formula, space group, case, method, result
Ca2AlVO5, "Cm, monoclinic", -, r2SCAN+U, average Ca vibrational frequency ω_av 211 cm-1; average Al vibrational frequency ω_av 479 cm-1; average V vibrational frequency ω_av 314 cm-1; average O vibrational frequency ω_av 428 cm-1
NaEr(PO4)F, "C2/m, monoclinic", at 300 K, r²SCAN, κ_L along a 2.1 W/(m K); lattice thermal conductivity along [010] 2.0 W/(m K); phonon thermal conductivity parallel to c 1.9 W/(m K)